First-principles data

Cd₂HgO₃ (R3̄m, No. 166), Bi_Cd, 1 in 8 by DFT-PBEsol → N(E) within ~0.4 eV of EF 0.168 states/eV per atom
Y₅Au₂Sb (I4/mcm, No. 140), In_Au, 1 in 8 by DFT (r2SCAN) → N(E) within ~0.4 eV of EF 0.719 states/eV per atom
Hf4ZnInN2 (P-6m2) by hybrid DFT (HSE06) → N(E) within ~0.4 eV of EF 0.259 states/eV per atom
La₂PdCu₃Al₄ (P4̄m2, No. 115), neutral v_Cu (4-fold site), 40-atom cell by hybrid DFT (HSE06) → N(E) within ~0.4 eV of EF 0.508 states/eV per atom
Hf₃Zr₃NbN₈ (R3̄m, No. 166) by DFT (r2SCAN) → N(E) within ~0.4 eV of EF 0.305 states/eV per atom
TaWS₄ (R3m, No. 160), As_S (site 4 of 4), 1 in 16 by mBEEF → N(E) within ~0.4 eV of EF 0.335 states/eV per atom
Ti₂Ni (Fd3̄m, No. 227), Nb_Ti (6-fold site), 1 in 16 by hybrid DFT (HSE06) → N(E) within ~0.4 eV of EF 0.565 states/eV per atom
Ta₂Si (I4/mcm, No. 140), Hf_Ta, 1 in 16 by hybrid DFT (HSE06) → N(E) within ~0.4 eV of EF 0.418 states/eV per atom
4Hb-TaS₂ (P6₃/mmc, No. 194), Pt_Ta (site 1 of 2), 1 in 12 by rVV10 → N(E) within ~0.4 eV of EF 0.522 states/eV per atom
W₁₃Cr₃ (Amm2, No. 38) by r²SCAN+rVV10 → N(E) within ~0.4 eV of EF 0.505 states/eV per atom
ordered Hf₀.₅Ti₀.₅Zn (Fm3̄m, No. 225), Hg_Zn, 1 in 16 by DFT (r2SCAN) → N(E) within ~0.4 eV of EF 0.571 states/eV per atom
MoAl₄ (Cm, No. 8), Mg_Mo (10-fold site), 1 in 6 by HSEsol → N(E) within ~0.4 eV of EF 0.203 states/eV per atom
Sr₂NiSi₃ (Pmm2, No. 25) by MS1 → N(E) within ~0.4 eV of EF 0.373 states/eV per atom
IrCu2Al9 (P4/mmm), neutral Cu vacancy, 48-atom cell by DFT (r2SCAN) → N(E) within ~0.4 eV of EF 0.319 states/eV per atom
Ta₇Mo (Cmmm, No. 65) by DFT (r2SCAN) → N(E) within ~0.4 eV of EF 1.145 states/eV per atom
Mg₂FeGa₃ (P6₃/mmc, No. 194) by SOGGA11 → N(E) within ~0.4 eV of EF 0.642 states/eV per atom, near-EF spin polarization -19.34 %, largest single-site spin moment (m_max) 0.936 μB
D019 YAl₃, Ga_Al, 1 in 18 by rev-vdW-DF2 → N(E) within ~0.4 eV of EF 0.325 states/eV per atom
Ta2WMoS8 (P-6m2), Nb substituting for W, 1 in 4 by rev-vdW-DF2 → N(E) within ~0.4 eV of EF 0.424 states/eV per atom
Hf₃Ta₄C₇ (Cm, No. 8) by r²SCAN+SOC → N(E) within ~0.4 eV of EF 0.247 states/eV per atom
La₃Ag₂NiGa₃ (P6̄2m, No. 189) by DFT-PBEsol → N(E) within ~0.4 eV of EF 0.716 states/eV per atom
ZrNi6Si4 (P-6m2), Ge substituting for Si (6-fold site), 25% Ge by hybrid DFT (HSE06) (remark: doubtful: the average over energy may be far from the value at the Fermi level itself, and can even change the other way) → N(E) within ~0.4 eV of EF 0.350 states/eV per atom
Ba₂CaTcO₆ (I4/m, No. 87) by DFT (LDA) → N(E) within ~0.4 eV of EF 0.496 states/eV per atom
TiIr2Al8 (Immm) by r²SCAN+SOC → N(E) within ~0.4 eV of EF 0.308 states/eV per atom
Cu (Fm-3m), Be substituting for Cu, 6.25% Be by DFT-PBEsol → N(E) within ~0.4 eV of EF 0.302 states/eV per atom